Calculated properties

formula, space group, case, functional, remark, substitution energy [eV]
AuInSn, F-43m, "Ga substituting for In, 1 in 8", r²SCAN, -, 0.2
Al4Ni2RhRu, No. 123, "Cu_Ru defect, substituted fraction x = 1/4", r²SCAN, -, 1.0
Hf3Nb4C2N5, P1, "P substituting for N (site 3 of 5), 1 in 10", GAM, doubtful: it includes the strain energy of another functional's geometry, 2.4
SbSc4Te3, No. 12, "Se_Te defect (site 1 of 2), substituted fraction x = 1/18", MS-B86bl, -, -0.5
Pb2Se5Sn8Te5, No. 1, "As_Te defect (site 2 of 5), substituted fraction x = 1/10", r²SCAN, -, 0.4
InScZr, No. 194, "Pb_In defect, substituted fraction x = 1/12", r2SCAN+SOC, -, -0.1
Ag2HgGeS3Te, Cm, "Bi substituting for Te, 1 in 4", HSE, -, 1.2
C4HfSiTi2, No. 156, "Zr_Ti defect (site 1 of 2), substituted fraction x = 1/8", PET-OMat-S (machine-learned potential), -, 0.1
corundum-type In2O3, -, "Lu_In defect, substituted fraction x = 1/12", MS1, doubtful: it includes the strain energy of another functional's geometry, -4.8
In7P2Sb5, No. 1, "Te_Sb defect (site 5 of 5), substituted fraction x = 1/10", r2SCAN+D3(BJ)+SOC, doubtful: it includes the strain energy of another functional's geometry, 0.1
Sc3Si2, No. 127, "Ni_Si defect, substituted fraction x = 1/12", PET-OMat-S (machine-learned potential), -, 0.9
BaBi2Mn2, No. 139, "Se_Bi defect, substituted fraction x = 1/10", r²SCAN, not the ground state, -1.3